## LiNbO₃ (lithium niobate), slab model of the (101̄1) surface, ca. 9 Å thick, outermost oxygen exchanged for selenium
optB88-vdW results
calculated band gap: 2.02 eV